When orthorhombic calcium actinium hydride CaAc2H8 in Immm is calculated with r²SCAN, the nearest neighbours (Ca–H) is 2.28 Å, the nearest neighbours (H–H) is 2.39 Å and the nearest neighbours (Ac–H) is 2.50 Å. When orthorhombic CaMgZn10 intermetallic in Pmmm is calculated with r²SCAN, the nearest neighbours (Zn–Zn) is 2.53 Å, the nearest neighbours (Mg–Zn) is 2.89 Å and the nearest neighbours (Ca–Zn) is 3.07 Å. When tetragonal CsCaI2Cl in P4/mmm is calculated with r2SCAN+rVV10, the nearest neighbours (Ca–Cl) is 2.65 Å, the nearest neighbours (Ca–I) is 3.09 Å and the nearest neighbours (Cs–I) is 4.07 Å. When Sr4Sn2N in I41/amd is calculated with r²SCAN, the nearest neighbours (Sr–N) is 2.52 Å and the nearest neighbours (Sn–Sn) is 3.47 Å.